O vacancy in the interfacial region between Al2O3 and the In-terminated InP(001) substrate, 3.5 Å into the amorphous Al2O3 from interface 1, the upper cation-terminated (001) face of InP against Al2O3, at a site bonded to 3 Al by HSE06 (remark: one site in one model; one charge is only metastable; includes a wider rearrangement of the stack; a lower structure may be missing; this method missed its lab check) -> +2/+1 trap level above the InP valence band edge 2.55 eV, depth of the (+2/+1) level below the InP conduction band minimum -1.23 eV, trap energy ET − EV for the +2/+1 transition, with respect to the a-Al2O3 valence band 4.10 eV, depth of the (+2/+1) defect level below the conduction band edge of amorphous Al2O3 1.33 eV, +2/0 trap level above the InP valence band edge 1.66 eV, depth of the (+2/0) level below the InP conduction band minimum -0.34 eV